Compound & Case & Method & Remark & Energy relative to adsorbed O [eV] \\
\hline
interstitial O atom beneath the CoSi$_2$(111) surface with Si termination & the most weakly bound atom of an adsorbed layer of 4.0 O atoms/nm² (2 per cell), with the others left on the surface, most stable site 2.58 to 5.16 Å deep & BEEF-vdW on rescaled rev-vdW-DF2 geometries & the same calculation in rev-vdW-DF2 missed its lab check on pure metals; the thin clean slab is slightly more stable with its upper planes slid; a whole plane shifted sideways, so it may depend on the slab's size & 1.51 \\
oxygen interstitial in the subsurface region of C54-TiSi$_2$(111) (Si-terminated) & axes a < b < c, the most weakly bound atom of an adsorbed layer of 10.3 O atoms/nm² (7 per cell), with the others left on the surface, most stable site up to 2.15 Å deep & r²SCAN+rVV10 on rescaled rev-vdW-DF2 geometries & the same calculation in rev-vdW-DF2 missed its lab check on pure metals; the clean surface is partly reconstructed; metastable, as a structure with another adatom moved lies lower; reference state: metastable, as a structure with one of the layer's atoms under the surface lies lower & 0.66 \\
oxygen interstitial in the subsurface region of Rh(111) & the most weakly bound atom of an adsorbed layer of 10.6 O atoms/nm² (6 per cell), with the others left on the surface, most stable site up to 2.15 Å deep & r²SCAN+rVV10 on rescaled rev-vdW-DF2 geometries & the same calculation in rev-vdW-DF2 missed its lab check on pure metals; the slab may have a lower magnetic state & 1.66 \\
interstitial O in the subsurface of Al/Rh-terminated RhAl(110) & the most weakly bound atom of an adsorbed layer of 5.3 O atoms/nm² (4 per cell), with the others left on the surface, most stable site up to 2.15 Å deep & RPBE on rescaled rev-vdW-DF2 geometries & the same calculation in rev-vdW-DF2 missed its lab check on pure metals & 2.32 \\
subsurface interstitial O under the Al/Sc-terminated Al3Sc(111) surface & the most weakly bound atom of an adsorbed layer of 4.6 O atoms/nm² (4 per cell), with the others left on the surface, most stable site up to 2.15 Å deep & BEEF-vdW on rescaled rev-vdW-DF2 geometries & the same calculation in rev-vdW-DF2 missed its lab check on pure metals & 0.78 \\
subsurface interstitial O under the Ni-terminated δ-Ni2Si(100) surface & axes b < a < c, the most weakly bound atom of an adsorbed layer of 9.6 O atoms/nm² (5 per cell), with the others left on the surface, most stable site up to 2.15 Å deep & RPBE on rescaled rev-vdW-DF2 geometries & the same calculation in rev-vdW-DF2 missed its lab check on pure metals; a host atom moved far off its site; metastable, as a structure with a displaced host atom lies lower; reference state: metastable, as a structure with another adatom moved lies lower & 0.84 \\
interstitial O in the subsurface of Al/Ir-terminated IrAl(110) & the most weakly bound atom of an adsorbed layer of 5.9 O atoms/nm² (3 per cell), with the others left on the surface, most stable site 2.15 to 4.3 Å deep & rev-vdW-DF2 & this method missed its lab check on pure metals; a whole plane shifted sideways, so it may depend on the slab's size & 3.61 \\
interstitial O atom beneath the IrSi(011) surface with Si termination & axes b < a < c, the most weakly bound atom of an adsorbed layer of 5.1 O atoms/nm² (4 per cell), with the others left on the surface, most stable site up to 2.15 Å deep & RPBE on rescaled rev-vdW-DF2 geometries & the same calculation in rev-vdW-DF2 missed its lab check on pure metals; the layer reconstructs the surface, and other reconstructions may be lower; a whole plane shifted sideways, so it may depend on the slab's size; metastable, as a structure with another adatom moved lies lower; reference state: metastable, as a structure with a displaced host atom lies lower & 1.22 \\
interstitial oxygen beneath the stepped Ir(211) surface & the most weakly bound atom of an adsorbed layer of 9.6 O atoms/nm² (7 per cell), with the others left on the surface, most stable site up to 2.15 Å deep & r²SCAN+rVV10 on rescaled rev-vdW-DF2 geometries & the same calculation in rev-vdW-DF2 missed its lab check on pure metals; metastable, as a structure with another adatom moved lies lower & 1.74 \\
subsurface interstitial O under the Ni/Si-terminated NiSi(111) surface & axes b < a < c, the most weakly bound atom of an adsorbed layer of 10.4 O atoms/nm² (8 per cell), with the others left on the surface, most stable site up to 2.15 Å deep & r²SCAN+rVV10 on rescaled rev-vdW-DF2 geometries & the same calculation in rev-vdW-DF2 missed its lab check on pure metals; the layer reconstructs the surface, and other reconstructions may be lower; metastable, as a structure with another adatom moved lies lower & 0.63 \\
oxygen interstitial in the subsurface region of Ru(0001) & the most weakly bound atom of an adsorbed layer of 5.2 O atoms/nm² (3 per cell), with the others left on the surface, most stable site 2.15 to 4.3 Å deep & RPBE on rescaled rev-vdW-DF2 geometries & the same calculation in rev-vdW-DF2 missed its lab check on pure metals & 3.81 \\
interstitial O atom beneath the Al$_3$Ta(110) surface with Al termination & the most weakly bound atom of an adsorbed layer of 4.3 O atoms/nm² (3 per cell), with the others left on the surface, most stable site 2.15 to 5 Å deep & r²SCAN+rVV10 on rescaled rev-vdW-DF2 geometries & the same calculation in rev-vdW-DF2 missed its lab check on pure metals & 2.84 \\
interstitial O in the subsurface of Al/Co-terminated CoAl(110) & the most weakly bound atom of an adsorbed layer of 10.3 O atoms/nm² (7 per cell), with the others left on the surface, most stable site 2.15 to 4.3 Å deep & RPBE on rescaled rev-vdW-DF2 geometries & the same calculation in rev-vdW-DF2 missed its lab check on pure metals; magnetic, but relaxed without spin; reference state: magnetic, but relaxed without spin & 2.60 \\